Relaxed structures from a DFT study of the etch step (*N)SiF3 + HF(g) + NH3(g) → *NH + NH3(g) + SiF4(g) (HF breaking the last Si-N back bond, with NH3 as the proton's relay; once the site has reacted with 2 HF; the site also has a dative bond to *NH2) on β-Si3N4(10-10) with 4.5 NH2 and 4.5 NH per nm²

They can include metastable forms, forms that only their symmetry keeps from distorting, and reference structures, such as a clean host or a free molecule. Many lattices were held, and may come from another functional. Learned potentials proposed many of the starting structures, and made any amorphous part.

A slab (4 F, 34 H, 54 N and 36 Si atoms), relaxed in r2SCAN+rVV10 with the first 48 atoms held:
128
Lattice="11.5584 0 0 -1.5723 11.451 0 0 0 25" pbc="T T F"
H 10.957 0.417 6
H 8.768 2.325 6
H 6.58 4.234 6
H 4.391 6.142 6
H 2.203 8.051 6
H 0.014 9.96 6
H 4.838 0.961 7.159
H 2.649 2.869 7.159
H 0.461 4.778 7.159
H 9.831 6.686 7.159
H 7.642 8.595 7.159
H 5.454 10.504 7.159
Si 10.872 0.317 7.477
Si 8.683 2.225 7.477
Si 6.495 4.134 7.477
Si 4.306 6.042 7.477
Si 2.118 7.951 7.477
Si -0.071 9.859 7.477
N 5.232 0.477 7.955
N 9.247 0.663 7.975
N 3.044 2.386 7.955
N 7.058 2.571 7.975
N 0.855 4.294 7.955
N 4.87 4.48 7.975
N 10.225 6.203 7.955
N 2.681 6.388 7.975
N 8.037 8.111 7.955
N 0.493 8.297 7.975
N 5.848 10.02 7.955
N 9.863 10.205 7.975
N 0.355 1.511 8.179
N 9.725 3.42 8.179
N 7.536 5.328 8.179
N 5.348 7.237 8.179
N 3.159 9.145 8.179
N 0.971 11.054 8.179
Si 1.998 1.187 8.629
Si -0.191 3.095 8.629
Si 9.18 5.003 8.629
Si 6.991 6.912 8.629
Si 4.803 8.82 8.629
Si 2.614 10.729 8.629
Si 6.138 1.516 8.997
Si 3.95 3.425 8.997
Si 1.761 5.333 8.997
Si -0.427 7.242 8.997
Si 8.943 9.15 8.997
Si 6.754 11.059 8.997
N 7.256 0.606 9.943
N 5.077 2.519 9.933
N 2.872 4.411 9.938
N 0.693 6.329 9.942
N 10.052 8.23 9.934
N 7.859 10.133 9.934
N 2.115 1.243 10.382
N -0.051 3.195 10.356
N 9.302 5.097 10.363
N 7.101 6.997 10.365
N 4.914 8.896 10.355
N 2.704 10.8 10.379
Si 1.068 2.286 11.312
Si 10.436 4.188 11.306
Si 8.23 6.092 11.319
Si 6.028 7.98 11.33
Si 3.896 9.926 11.314
Si 3.286 0.398 11.365
Si 5.241 2.688 11.648
Si 7.975 10.278 11.646
Si 7.395 0.766 11.668
Si 3.03 4.562 11.656
Si 0.826 6.461 11.672
Si 10.186 8.35 11.653
N 9.032 0.41 12.119
N 6.872 2.354 12.149
N 4.674 4.257 12.091
N 2.47 6.136 12.126
H 0.918 8.752 12.08
N 9.644 9.957 12.058
N 0.229 8.004 12.165
N 4.22 1.49 12.303
N 1.991 3.346 12.306
N -0.209 5.247 12.309
N 9.152 7.159 12.298
N 6.958 9.069 12.277
N 4.779 11.031 12.269
N 0.129 1.277 12.379
N 9.55 3.159 12.38
N 7.359 5.075 12.42
N 5.16 6.955 12.434
N 3.137 8.893 12.452
N 0.803 11.031 12.642
Si -0.905 11.147 12.71
Si 10.059 1.58 12.846
Si 7.926 3.514 12.874
Si 5.719 5.389 12.892
Si 3.516 7.293 12.872
H 4.646 1.011 13.088
H 2.365 2.887 13.13
H 0.183 4.765 13.109
H 9.46 6.749 13.169
H 6.979 8.887 13.271
H 2.846 9.403 13.278
H 4.835 10.868 13.269
Si 1.085 10.952 14.38
F 2.737 11.023 14.366
N 9.99 1.245 14.545
N -0.838 10.862 14.485
N 7.846 3.426 14.595
N 5.539 5.134 14.589
N 3.29 7.102 14.579
H -1.179 9.947 14.76
H 9.081 0.907 14.864
H 2.337 6.89 14.85
H 0.178 0.113 14.98
F 7.071 0.725 15.041
H 7.748 2.48 14.957
H 4.832 5.727 15.017
H 5.305 3.116 15.103
H 8.629 3.878 15.052
H 6.394 5.062 15.123
H 10.295 1.988 15.163
H 3.615 7.867 15.16
F 1.135 9.532 15.152
F 2.579 0.878 15.256
H 6.137 1.402 15.27
H 4.297 1.796 15.343
N 5.209 2.194 15.561
H 5.234 2.36 16.562

A slab (4 F, 34 H, 54 N and 36 Si atoms), relaxed in r2SCAN+rVV10 with the first 48 atoms held:
128
Lattice="11.5584 0 0 -1.5723 11.451 0 0 0 25" pbc="T T F"
H 10.957 0.417 6
H 8.768 2.325 6
H 6.58 4.234 6
H 4.391 6.142 6
H 2.203 8.051 6
H 0.014 9.96 6
H 4.838 0.961 7.159
H 2.649 2.869 7.159
H 0.461 4.778 7.159
H 9.831 6.686 7.159
H 7.642 8.595 7.159
H 5.454 10.504 7.159
Si 10.872 0.317 7.477
Si 8.683 2.225 7.477
Si 6.495 4.134 7.477
Si 4.306 6.042 7.477
Si 2.118 7.951 7.477
Si -0.071 9.859 7.477
N 5.232 0.477 7.955
N 9.247 0.663 7.975
N 3.044 2.386 7.955
N 7.058 2.571 7.975
N 0.855 4.294 7.955
N 4.87 4.48 7.975
N 10.225 6.203 7.955
N 2.681 6.388 7.975
N 8.037 8.111 7.955
N 0.493 8.297 7.975
N 5.848 10.02 7.955
N 9.863 10.205 7.975
N 0.355 1.511 8.179
N 9.725 3.42 8.179
N 7.536 5.328 8.179
N 5.348 7.237 8.179
N 3.159 9.145 8.179
N 0.971 11.054 8.179
Si 1.998 1.187 8.629
Si -0.191 3.095 8.629
Si 9.18 5.003 8.629
Si 6.991 6.912 8.629
Si 4.803 8.82 8.629
Si 2.614 10.729 8.629
Si 6.138 1.516 8.997
Si 3.95 3.425 8.997
Si 1.761 5.333 8.997
Si -0.427 7.242 8.997
Si 8.943 9.15 8.997
Si 6.754 11.059 8.997
N 7.257 0.604 9.938
N 5.09 2.536 9.924
N 2.873 4.41 9.944
N 0.689 6.321 9.942
N 10.047 8.231 9.941
N 7.869 10.145 9.939
N 2.106 1.243 10.368
N -0.074 3.176 10.361
N 9.285 5.079 10.373
N 7.097 6.985 10.37
N 4.929 8.91 10.355
N 2.704 10.804 10.368
Si 1.053 2.257 11.312
Si 10.424 4.17 11.315
Si 8.223 6.084 11.324
Si 6.028 7.99 11.324
Si 3.873 9.924 11.302
Si 3.253 0.374 11.374
Si 5.238 2.665 11.636
Si 7.393 0.747 11.655
Si 3.005 4.53 11.668
Si 0.818 6.452 11.671
Si 10.176 8.348 11.668
Si 7.995 10.267 11.657
N 9.02 0.391 12.132
N 6.874 2.334 12.134
N 4.656 4.224 12.132
N 2.455 6.108 12.139
N 9.648 9.947 12.123
N 0.21 7.978 12.166
H 0.857 8.766 12.152
N 4.237 1.465 12.25
N 1.966 3.321 12.309
N -0.229 5.241 12.311
N 9.133 7.149 12.326
N 6.977 9.047 12.302
N 4.792 11.003 12.262
N 0.116 1.246 12.379
N 9.537 3.151 12.416
N 7.339 5.072 12.446
N 5.139 6.954 12.405
N 3.117 8.883 12.42
N 0.834 11.019 12.642
Si 10.057 1.564 12.83
Si -0.84 11.135 12.761
Si 7.9 3.501 12.878
Si 5.692 5.395 12.855
Si 3.491 7.298 12.85
H 4.553 1.01 13.099
H 2.294 2.841 13.143
H 0.174 4.756 13.105
H 9.594 6.643 13.076
H 7.358 8.576 13.113
H 2.537 9.336 13.124
H 4.903 10.705 13.221
N 9.839 1.343 14.544
F 2.809 11.28 14.479
F 2.485 1.354 14.566
N 7.701 3.338 14.598
N 5.457 5.22 14.595
N 3.268 7.115 14.568
F 1.271 9.422 14.626
N -0.778 10.923 14.556
Si 1.152 11.087 14.592
H 2.315 6.86 14.803
H 9.609 0.42 14.883
H 3.961 2.237 14.881
H 5.649 2.181 14.903
H 8.269 2.549 14.916
H 4.675 5.843 14.863
H -1.05 10.007 14.9
H 4.997 3.717 15.02
H 0.347 0.186 15.117
H 8.016 4.149 15.12
H 6.265 5.495 15.142
H 3.473 7.958 15.095
H 10.433 1.837 15.197
N 4.823 2.657 15.271
H 4.806 2.517 16.277
F 1.145 11.169 16.251

A slab (4 F, 34 H, 54 N and 36 Si atoms), relaxed in r2SCAN+rVV10 with the first 48 atoms held:
128
Lattice="11.5584 0 0 -1.5723 11.451 0 0 0 25" pbc="T T F"
H 10.957 0.417 6
H 8.768 2.325 6
H 6.58 4.234 6
H 4.391 6.142 6
H 2.203 8.051 6
H 0.014 9.96 6
H 4.838 0.961 7.159
H 2.649 2.869 7.159
H 0.461 4.778 7.159
H 9.831 6.686 7.159
H 7.642 8.595 7.159
H 5.454 10.504 7.159
Si 10.872 0.317 7.477
Si 8.683 2.225 7.477
Si 6.495 4.134 7.477
Si 4.306 6.042 7.477
Si 2.118 7.951 7.477
Si -0.071 9.859 7.477
N 5.232 0.477 7.955
N 9.247 0.663 7.975
N 3.044 2.386 7.955
N 7.058 2.571 7.975
N 0.855 4.294 7.955
N 4.87 4.48 7.975
N 10.225 6.203 7.955
N 2.681 6.388 7.975
N 8.037 8.111 7.955
N 0.493 8.297 7.975
N 5.848 10.02 7.955
N 9.863 10.205 7.975
N 0.355 1.511 8.179
N 9.725 3.42 8.179
N 7.536 5.328 8.179
N 5.348 7.237 8.179
N 3.159 9.145 8.179
N 0.971 11.054 8.179
Si 1.998 1.187 8.629
Si -0.191 3.095 8.629
Si 9.18 5.003 8.629
Si 6.991 6.912 8.629
Si 4.803 8.82 8.629
Si 2.614 10.729 8.629
Si 6.138 1.516 8.997
Si 3.95 3.425 8.997
Si 1.761 5.333 8.997
Si -0.427 7.242 8.997
Si 8.943 9.15 8.997
Si 6.754 11.059 8.997
N 7.256 0.598 9.949
N 5.086 2.531 9.919
N 2.886 4.415 9.933
N 0.696 6.317 9.942
N 10.049 8.215 9.934
N 7.865 10.137 9.942
N 2.121 1.285 10.374
N -0.071 3.199 10.371
N 9.279 5.098 10.367
N 7.078 7.003 10.367
N 4.897 8.911 10.356
N 2.678 10.804 10.369
Si 1.06 2.264 11.333
Si 10.413 4.176 11.315
Si 8.213 6.087 11.312
Si 6.014 7.999 11.319
Si 3.846 9.924 11.305
Si 3.234 0.375 11.387
Si 5.227 2.671 11.623
Si 3.011 4.555 11.645
Si 7.378 0.749 11.672
Si 0.815 6.457 11.668
Si 10.169 8.346 11.657
Si 7.985 10.281 11.661
N 6.847 2.339 12.13
N 4.657 4.242 12.102
N 2.456 6.119 12.13
H 0.856 8.764 12.135
N 9.639 9.941 12.072
N 9.003 0.4 12.172
N 4.207 1.491 12.242
N 0.205 7.978 12.17
N 1.955 3.371 12.346
N -0.219 5.234 12.321
N 9.136 7.138 12.313
N 6.962 9.054 12.304
N 4.765 11.004 12.276
N 0.109 1.231 12.356
N 9.522 3.158 12.407
N 7.332 5.065 12.414
N 5.132 6.968 12.412
N 3.098 8.888 12.436
N 0.82 11.017 12.644
Si -0.852 11.111 12.749
Si 5.699 5.405 12.834
Si 10.074 1.568 12.868
Si 7.896 3.485 12.857
H 1.258 3.872 12.904
Si 3.486 7.302 12.858
H 10.782 5.594 13.089
H 8.607 7.453 13.117
H 2.495 9.331 13.131
H 4.416 1.122 13.161
H 6.502 9.307 13.17
H 4.545 10.99 13.264
H 3.171 3.001 13.933
N -0.842 10.673 14.505
F 4.199 0.135 14.635
N 10.137 1.301 14.578
N 7.813 3.182 14.559
N 5.534 5.193 14.574
N 3.284 7.082 14.575
F 1.425 9.471 14.642
H -1.042 9.686 14.644
F 2.042 1.239 14.666
Si 1.007 11.084 14.689
N 3.717 3.048 14.824
H 4.476 3.789 14.783
H 2.312 6.92 14.817
H 4.814 5.842 14.919
H 10.866 1.838 15.038
H 4.075 2.099 14.975
H 6.896 3.164 14.983
H 9.259 1.461 15.058
H 6.394 5.353 15.085
H 3.563 7.898 15.114
H -1.478 11.222 15.079
H 8.453 3.689 15.158
H 3.057 3.229 15.575
F 0.967 11.076 16.338

A slab (4 F, 34 H, 54 N and 36 Si atoms), relaxed in r2SCAN+rVV10 with the first 48 atoms held:
128
Lattice="11.5584 0 0 -1.5723 11.451 0 0 0 25" pbc="T T F"
H 10.957 0.417 6
H 8.768 2.325 6
H 6.58 4.234 6
H 4.391 6.142 6
H 2.203 8.051 6
H 0.014 9.96 6
H 4.838 0.961 7.159
H 2.649 2.869 7.159
H 0.461 4.778 7.159
H 9.831 6.686 7.159
H 7.642 8.595 7.159
H 5.454 10.504 7.159
Si 10.872 0.317 7.477
Si 8.683 2.225 7.477
Si 6.495 4.134 7.477
Si 4.306 6.042 7.477
Si 2.118 7.951 7.477
Si -0.071 9.859 7.477
N 5.232 0.477 7.955
N 9.247 0.663 7.975
N 3.044 2.386 7.955
N 7.058 2.571 7.975
N 0.855 4.294 7.955
N 4.87 4.48 7.975
N 10.225 6.203 7.955
N 2.681 6.388 7.975
N 8.037 8.111 7.955
N 0.493 8.297 7.975
N 5.848 10.02 7.955
N 9.863 10.205 7.975
N 0.355 1.511 8.179
N 9.725 3.42 8.179
N 7.536 5.328 8.179
N 5.348 7.237 8.179
N 3.159 9.145 8.179
N 0.971 11.054 8.179
Si 1.998 1.187 8.629
Si -0.191 3.095 8.629
Si 9.18 5.003 8.629
Si 6.991 6.912 8.629
Si 4.803 8.82 8.629
Si 2.614 10.729 8.629
Si 6.138 1.516 8.997
Si 3.95 3.425 8.997
Si 1.761 5.333 8.997
Si -0.427 7.242 8.997
Si 8.943 9.15 8.997
Si 6.754 11.059 8.997
N 7.26 0.607 9.937
N 5.068 2.514 9.932
N 2.882 4.415 9.931
N 0.688 6.314 9.947
N 10.051 8.228 9.949
N 7.865 10.139 9.948
N 2.137 1.322 10.36
N -0.097 3.171 10.365
N 9.267 5.067 10.366
N 7.078 6.973 10.366
N 4.91 8.888 10.362
N 2.764 10.833 10.357
Si 3.282 0.412 11.29
Si 1.056 2.285 11.323
Si 10.403 4.162 11.324
Si 8.207 6.063 11.321
Si 6.021 7.967 11.333
Si 3.898 9.925 11.318
Si 3.025 4.573 11.646
Si 7.406 0.775 11.652
Si 5.216 2.672 11.652
Si 0.813 6.451 11.676
Si 10.168 8.356 11.677
Si 7.984 10.282 11.671
N 9.028 0.422 12.139
N 6.854 2.352 12.099
N 4.659 4.243 12.097
N 2.467 6.144 12.119
H 0.877 8.746 12.084
N 9.626 9.951 12.143
N 0.21 7.979 12.194
N 4.231 1.427 12.322
N 1.987 3.359 12.284
N -0.212 5.221 12.296
N 9.124 7.149 12.284
N 6.93 9.078 12.289
N 0.767 10.9 12.341
N 4.782 11.035 12.299
N 0.165 1.264 12.431
N 9.541 3.153 12.449
N 5.159 6.946 12.447
N 7.354 5.059 12.453
N 3.153 8.909 12.489
Si -0.845 11.12 12.797
H 4.84 0.82 12.878
Si 10.085 1.563 12.901
Si 7.901 3.47 12.897
Si 5.709 5.368 12.892
Si 3.512 7.289 12.891
H 1.497 3.673 13.112
H 5.125 10.599 13.146
H -0.552 5.352 13.239
H 1.282 10.644 13.188
H 9.045 7.037 13.285
H 7.055 8.81 13.256
H 2.808 9.398 13.312
H 3.166 1.564 13.996
H 1.661 1.963 14.493
N 10.084 1.177 14.577
N 7.808 3.106 14.573
N 5.583 5.065 14.585
N 3.267 7.046 14.582
N -0.729 10.792 14.553
H -0.616 9.783 14.666
N 2.544 1.584 14.821
H 2.305 6.909 14.867
F 1.817 10.628 14.852
H 9.177 1.235 15.027
H 6.89 3.239 14.985
H 4.688 5.365 14.966
H 9.938 11.023 14.998
H 10.782 1.579 15.195
H 8.511 3.508 15.179
H 6.317 5.476 15.15
H 3.698 7.697 15.228
H 2.931 2.251 15.485
Si 0.698 11.403 15.891
F 1.032 0.826 16.587
F 0.358 10.006 16.671
F 3.442 0.487 16.89

A slab (4 F, 34 H, 54 N and 36 Si atoms), relaxed in r2SCAN+rVV10 with the first 48 atoms held:
128
Lattice="11.5584 0 0 -1.5723 11.451 0 0 0 25" pbc="T T F"
H 10.957 0.417 6
H 8.768 2.325 6
H 6.58 4.234 6
H 4.391 6.142 6
H 2.203 8.051 6
H 0.014 9.96 6
H 4.838 0.961 7.159
H 2.649 2.869 7.159
H 0.461 4.778 7.159
H 9.831 6.686 7.159
H 7.642 8.595 7.159
H 5.454 10.504 7.159
Si 10.872 0.317 7.477
Si 8.683 2.225 7.477
Si 6.495 4.134 7.477
Si 4.306 6.042 7.477
Si 2.118 7.951 7.477
Si -0.071 9.859 7.477
N 5.232 0.477 7.955
N 9.247 0.663 7.975
N 3.044 2.386 7.955
N 7.058 2.571 7.975
N 0.855 4.294 7.955
N 4.87 4.48 7.975
N 10.225 6.203 7.955
N 2.681 6.388 7.975
N 8.037 8.111 7.955
N 0.493 8.297 7.975
N 5.848 10.02 7.955
N 9.863 10.205 7.975
N 0.355 1.511 8.179
N 9.725 3.42 8.179
N 7.536 5.328 8.179
N 5.348 7.237 8.179
N 3.159 9.145 8.179
N 0.971 11.054 8.179
Si 1.998 1.187 8.629
Si -0.191 3.095 8.629
Si 9.18 5.003 8.629
Si 6.991 6.912 8.629
Si 4.803 8.82 8.629
Si 2.614 10.729 8.629
Si 6.138 1.516 8.997
Si 3.95 3.425 8.997
Si 1.761 5.333 8.997
Si -0.427 7.242 8.997
Si 8.943 9.15 8.997
Si 6.754 11.059 8.997
N 7.255 0.603 9.937
N 5.067 2.516 9.936
N 2.871 4.41 9.942
N 0.689 6.322 9.946
N 10.053 8.236 9.946
N 7.864 10.141 9.945
N 2.119 1.276 10.358
N -0.079 3.163 10.362
N 9.294 5.076 10.364
N 7.102 6.982 10.365
N 4.927 8.891 10.356
N 2.758 10.825 10.362
Si 3.262 0.387 11.299
Si 1.041 2.247 11.32
Si 10.414 4.157 11.316
Si 8.222 6.066 11.321
Si 6.031 7.964 11.329
Si 3.9 9.912 11.304
Si 7.398 0.76 11.653
Si 5.203 2.658 11.658
Si 3.011 4.548 11.661
Si 0.807 6.444 11.678
Si 10.162 8.356 11.68
Si 7.985 10.271 11.67
H 0.866 8.743 12.032
N 9.014 0.405 12.133
N 6.84 2.331 12.107
N 4.64 4.218 12.133
N 2.452 6.119 12.14
N 9.621 9.946 12.147
N 0.208 7.977 12.184
N 4.23 1.399 12.336
N 1.987 3.314 12.28
N -0.234 5.231 12.303
N 9.114 7.152 12.308
N 6.927 9.069 12.301
N 4.772 11.017 12.307
N 0.144 1.238 12.411
N 9.536 3.137 12.413
N 7.348 5.037 12.413
N 5.155 6.92 12.408
N 3.147 8.878 12.447
N 0.751 10.889 12.378
H 4.916 0.761 12.767
Si 10.074 1.552 12.873
Si 7.9 3.459 12.871
Si 5.715 5.357 12.883
Si 3.519 7.27 12.868
Si -0.869 11.111 12.863
H 5.178 10.546 13.109
H 2.149 3.018 13.233
H 0.059 4.822 13.18
H 9.449 6.729 13.165
H 7.228 8.674 13.183
H 1.285 10.54 13.166
H 2.845 9.36 13.286
H 3.524 1.421 14.167
N 10.04 1.214 14.565
N 7.814 3.132 14.554
N 5.6 5.103 14.587
N 3.311 7.079 14.575
N -0.759 10.963 14.597
H 6.881 3.142 14.948
H 2.355 6.941 14.877
H -0.35 10.083 14.9
F 2.255 10.279 14.902
H 9.115 1.343 14.966
H 4.741 5.5 14.965
H 9.897 11.085 15.049
H 2.313 0.748 15.108
N 3.261 1.173 15.142
H 10.699 1.748 15.121
H 6.38 5.469 15.121
H 8.439 3.654 15.157
H 3.743 7.773 15.177
F 5.692 0.901 15.305
H 3.236 2.027 15.693
Si 2.988 11.367 15.877
F 4.05 10.247 16.39
F 3.926 0.201 17.316

A slab (4 F, 34 H, 54 N and 36 Si atoms), relaxed in r2SCAN+rVV10 with the first 48 atoms held:
128
Lattice="11.5584 0 0 -1.5723 11.451 0 0 0 25" pbc="T T F"
H 10.957 0.417 6
H 8.768 2.325 6
H 6.58 4.234 6
H 4.391 6.142 6
H 2.203 8.051 6
H 0.014 9.96 6
H 4.838 0.961 7.159
H 2.649 2.869 7.159
H 0.461 4.778 7.159
H 9.831 6.686 7.159
H 7.642 8.595 7.159
H 5.454 10.504 7.159
Si 10.872 0.317 7.477
Si 8.683 2.225 7.477
Si 6.495 4.134 7.477
Si 4.306 6.042 7.477
Si 2.118 7.951 7.477
Si -0.071 9.859 7.477
N 5.232 0.477 7.955
N 9.247 0.663 7.975
N 3.044 2.386 7.955
N 7.058 2.571 7.975
N 0.855 4.294 7.955
N 4.87 4.48 7.975
N 10.225 6.203 7.955
N 2.681 6.388 7.975
N 8.037 8.111 7.955
N 0.493 8.297 7.975
N 5.848 10.02 7.955
N 9.863 10.205 7.975
N 0.355 1.511 8.179
N 9.725 3.42 8.179
N 7.536 5.328 8.179
N 5.348 7.237 8.179
N 3.159 9.145 8.179
N 0.971 11.054 8.179
Si 1.998 1.187 8.629
Si -0.191 3.095 8.629
Si 9.18 5.003 8.629
Si 6.991 6.912 8.629
Si 4.803 8.82 8.629
Si 2.614 10.729 8.629
Si 6.138 1.516 8.997
Si 3.95 3.425 8.997
Si 1.761 5.333 8.997
Si -0.427 7.242 8.997
Si 8.943 9.15 8.997
Si 6.754 11.059 8.997
N 7.255 0.603 9.937
N 5.067 2.516 9.936
N 2.87 4.41 9.942
N 0.689 6.322 9.946
N 10.053 8.236 9.947
N 7.865 10.141 9.945
N 2.119 1.275 10.358
N -0.079 3.164 10.362
N 9.293 5.076 10.363
N 7.102 6.983 10.364
N 4.927 8.892 10.356
N 2.758 10.826 10.363
Si 3.262 0.389 11.3
Si 1.041 2.249 11.32
Si 10.415 4.159 11.316
Si 8.222 6.067 11.32
Si 6.031 7.965 11.329
Si 3.9 9.913 11.304
Si 7.399 0.762 11.653
Si 5.203 2.66 11.658
Si 3.011 4.549 11.66
Si 0.808 6.446 11.678
Si 10.163 8.358 11.681
Si 7.986 10.273 11.671
H 0.868 8.745 12.037
N 9.015 0.407 12.133
N 6.841 2.333 12.107
N 4.641 4.221 12.131
N 2.454 6.12 12.14
N 9.623 9.948 12.149
N 0.209 7.979 12.185
N 4.23 1.401 12.337
N 1.99 3.314 12.28
N -0.233 5.232 12.299
N 9.114 7.155 12.304
N 6.926 9.073 12.299
N 4.77 11.02 12.307
N 0.145 1.24 12.411
N 9.537 3.14 12.415
N 7.349 5.04 12.415
N 5.156 6.923 12.41
N 3.149 8.88 12.448
N 0.752 10.892 12.38
H 4.919 0.761 12.764
Si 10.075 1.555 12.872
Si 7.9 3.462 12.87
Si 5.715 5.359 12.884
Si 3.519 7.271 12.87
Si -0.869 11.114 12.864
H 5.17 10.553 13.114
H 2.153 3.015 13.231
H 0.031 4.845 13.196
H 9.41 6.758 13.186
H 7.202 8.696 13.197
H 1.286 10.55 13.171
H 2.839 9.36 13.285
H 3.538 1.422 14.177
N 10.039 1.217 14.565
N 7.815 3.133 14.554
N 5.599 5.101 14.587
N 3.309 7.08 14.575
N -0.757 10.971 14.599
H 6.881 3.145 14.949
H 2.357 6.913 14.876
H -0.346 10.093 14.905
F 2.241 10.273 14.902
H 9.115 1.353 14.966
H 4.741 5.503 14.965
H 2.323 0.754 15.116
H 10.703 1.748 15.119
H 6.379 5.463 15.123
H 9.899 11.093 15.052
N 3.274 1.171 15.152
H 8.44 3.656 15.156
H 3.724 7.78 15.182
F 5.703 0.878 15.31
H 3.258 2.023 15.707
Si 2.992 11.349 15.876
F 4.045 10.214 16.373
F 3.94 0.18 17.32

A slab (4 F, 34 H, 54 N and 36 Si atoms), relaxed in r2SCAN+rVV10 with the first 48 atoms held:
128
Lattice="11.5584 0 0 -1.5723 11.451 0 0 0 25" pbc="T T F"
H 10.957 0.417 6
H 8.768 2.325 6
H 6.58 4.234 6
H 4.391 6.142 6
H 2.203 8.051 6
H 0.014 9.96 6
H 4.838 0.961 7.159
H 2.649 2.869 7.159
H 0.461 4.778 7.159
H 9.831 6.686 7.159
H 7.642 8.595 7.159
H 5.454 10.504 7.159
Si 10.872 0.317 7.477
Si 8.683 2.225 7.477
Si 6.495 4.134 7.477
Si 4.306 6.042 7.477
Si 2.118 7.951 7.477
Si -0.071 9.859 7.477
N 5.232 0.477 7.955
N 9.247 0.663 7.975
N 3.044 2.386 7.955
N 7.058 2.571 7.975
N 0.855 4.294 7.955
N 4.87 4.48 7.975
N 10.225 6.203 7.955
N 2.681 6.388 7.975
N 8.037 8.111 7.955
N 0.493 8.297 7.975
N 5.848 10.02 7.955
N 9.863 10.205 7.975
N 0.355 1.511 8.179
N 9.725 3.42 8.179
N 7.536 5.328 8.179
N 5.348 7.237 8.179
N 3.159 9.145 8.179
N 0.971 11.054 8.179
Si 1.998 1.187 8.629
Si -0.191 3.095 8.629
Si 9.18 5.003 8.629
Si 6.991 6.912 8.629
Si 4.803 8.82 8.629
Si 2.614 10.729 8.629
Si 6.138 1.516 8.997
Si 3.95 3.425 8.997
Si 1.761 5.333 8.997
Si -0.427 7.242 8.997
Si 8.943 9.15 8.997
Si 6.754 11.059 8.997
N 7.259 0.605 9.944
N 5.073 2.517 9.931
N 2.882 4.422 9.93
N 0.688 6.319 9.947
N 10.05 8.228 9.942
N 7.862 10.143 9.943
N 2.119 1.243 10.378
N -0.046 3.21 10.356
N 9.285 5.085 10.355
N 7.095 6.988 10.364
N 4.916 8.89 10.356
N 2.706 10.794 10.378
Si 1.062 2.287 11.307
Si 10.424 4.182 11.307
Si 8.222 6.074 11.313
Si 6.029 7.975 11.329
Si 3.889 9.914 11.312
Si 3.281 0.385 11.36
Si 5.241 2.683 11.643
Si 3.023 4.562 11.646
Si 7.397 0.766 11.668
Si 0.814 6.447 11.679
Si 10.177 8.336 11.666
Si 7.976 10.279 11.661
N 6.862 2.35 12.126
N 4.659 4.244 12.108
N 2.468 6.135 12.114
H 0.906 8.739 12.124
N 9.638 9.941 12.086
N 9.021 0.405 12.174
N 0.219 7.986 12.187
N 0.118 1.259 12.338
N 4.211 1.489 12.291
N 2.043 3.297 12.319
N -0.203 5.222 12.289
N 9.131 7.148 12.3
N 6.951 9.065 12.288
N 4.779 11.021 12.263
N 9.53 3.153 12.367
N 7.35 5.061 12.414
N 5.165 6.945 12.436
N 3.137 8.883 12.461
N 0.805 11.031 12.639
Si -0.904 11.144 12.718
H 2.696 2.659 12.792
Si 10.073 1.596 12.862
Si 7.92 3.491 12.885
Si 5.72 5.372 12.874
Si 3.521 7.279 12.87
H 4.57 1.071 13.142
H 9.358 6.788 13.219
H 7.159 8.731 13.22
H 4.905 10.741 13.226
H -0.358 5.119 13.289
H 2.866 9.404 13.289
H 1.678 3.897 14.108
F 2.757 11.046 14.349
Si 1.102 11.014 14.385
N -0.829 10.917 14.496
N 10.145 1.385 14.584
N 7.899 3.218 14.574
N 5.602 5.087 14.573
N 3.269 7.07 14.586
H -1.156 10.01 14.813
H 2.346 7.404 14.862
H 0.171 0.188 14.957
H 9.216 1.296 14.985
H 10.522 2.238 15.003
H 7.01 3.41 15.02
H 4.683 5.28 14.957
H 8.66 3.668 15.078
N 1.555 4.217 15.085
H 6.296 5.56 15.142
F 2.611 0.963 15.194
H 0.251 4.358 15.221
F 10.702 4.43 15.178
H 2.096 5.076 15.186
H 3.935 7.569 15.167
F 1.143 9.592 15.168
H 1.954 3.506 15.691
